Simulation summary

Q: What does PBEsol give for PtBrCl2 (space group C2/c)?
A: The calculated bandgap is 0.89 eV.

Q: What does HSE06 give for the (110) surface of HfTaMn2 (space group P4/mmm) (6.5 Å film)?
A: The calculated bandgap is 0.00 eV.

Task: estimate the GW (G0W0 from PBEsol) result for the (10-11) facet of MgBe2P2 (space group P-3m1) (14.0 Å film).
Answer: calculated bandgap 1.75 eV

Task: estimate the HSE12 result for chalcopyrite ZnSnN2 (space group I-42d).
Answer: calculated bandgap 1.60 eV

Q: What does HSE06 give for the (11-20) surface of Au2GeSb (space group R-3m) (5.9 Å film)?
A: The calculated bandgap is 0.00 eV.

Task: estimate the r2SCAN+SOC result for the (11-20) facet of PdAuBi6 (space group R-3) (7.0 Å film).
Answer: calculated bandgap 0.00 eV

Task: estimate the HSE06 result for the (10-10) facet of Cu2Al (space group P-3m1) (14.2 Å film).
Answer: calculated bandgap 0.00 eV

Q: What does r2SCAN give for the (010) facet of La3NPBi (space group P2_1/m) (6.5 Å film) (remark: doubtful: the gap is so narrow that the bands may be crossed or inverted)?
A: The calculated bandgap is 0.09 eV.

Task: estimate the HSE06@PBE result for AlGa2B3N6 (space group P31m).
Answer: calculated bandgap 5.14 eV

Q: What does WC give for Sc5PdGa4 (space group P4/mmm)?
A: The calculated bandgap is 0.00 eV.

Task: estimate the HSE06 result for the (100) facet of SnTe5 (space group P2/m) (21.9 Å film).
Answer: calculated bandgap 0.00 eV

Task: estimate the HSE06 result for the (100) surface of Mn3Ga2Al (space group Cmmm) (7.6 Å film).
Answer: calculated bandgap 0.00 eV

Q: What does BEEF-vdW give for Au5Cu4Ge (space group P4/mmm)?
A: The calculated bandgap is 0.00 eV.

Task: estimate the HISS result for the (100) facet of PtNi2Cu5 (space group I4/mmm) (7.2 Å film).
Answer: calculated bandgap 0.00 eV

Q: What does HISS give for the (10-11) facet of Nb6Cu7 (space group R-3m) (4.2 Å film)?
A: The calculated bandgap is 0.00 eV.

Q: What does r2SCAN+D3(BJ)-ATM give for the (100) facet of NbPd8 (space group I4/mmm) (4.1 Å film)?
A: The calculated bandgap is 0.00 eV.

Task: estimate the evGW0@r2SCAN result for AgAl2In3Se8 (space group P-4).
Answer: calculated bandgap 1.63 eV

Q: What does HSE06 give for the (100) facet of Sr2Ag2Ga (space group C2/c) (15.0 Å film)?
A: The calculated bandgap is 0.00 eV.

Q: What does HISS give for the (010) facet of Cd3ZnS3Se (space group Cm) (6.1 Å film)?
A: The calculated bandgap is 3.42 eV.

Task: estimate the r2SCAN result for Nb3WCo2 (space group P4/mmm).
Answer: calculated bandgap 0.00 eV

Task: estimate the PBE0+SOC result for BeZn2Te2Se (space group Cm).
Answer: calculated bandgap 2.62 eV

Q: What does HSE06 give for a thin (110)-oriented layer of ZrAg4 (about 14 Å thick ({210} on the underlying cubic axes), with Cu for the outermost Ag)?
A: The calculated bandgap is 0.00 eV.

Task: estimate the HSE12 result for a (110) film of Ca2PdAu (about 10 Å thick).
Answer: calculated bandgap 0.00 eV

Q: What does HSE06 give for the (110) facet of RhPdZnAl (space group P4mm) (8.5 Å film)?
A: The calculated bandgap is 0.00 eV.

Q: What does PBEsol give for In2SnSiO6 (space group P31m)?
A: The calculated bandgap is 1.43 eV.

Task: estimate the HSE12 result for the (10-11) facet of Ta12Cr (space group R-3m) (13.8 Å film).
Answer: calculated bandgap 0.00 eV

Task: estimate the r2SCAN result for the (100) surface of TaNi5 (space group Cmmm) (7.2 Å film).
Answer: calculated bandgap 0.00 eV

Q: What does LDA give for Ru4Ni3 (space group C2/m)?
A: The calculated bandgap is 0.00 eV.

Q: What does HSE06 give for the (010) facet of FePdSb4 (space group P2_1/c) (12.7 Å film)?
A: The calculated bandgap is 0.00 eV.

Q: What does PBEsol give for CoPd2 (space group I4/mmm)?
A: The calculated bandgap is 0.00 eV.

Task: estimate the GAM result for BaNiO2 (space group Cmcm).
Answer: calculated bandgap 0.34 eV

Q: What does optPBE-vdW give for the (110) facet of RuB (space group I4_1md) (4.0 Å film)?
A: The calculated bandgap is 0.00 eV.